First-principles data

LiAlTe$_{2}$ (space group #122) was studied in r2SCAN+rVV10 and r2SCAN, where its polaron mass for holes equals 0.69 m_e.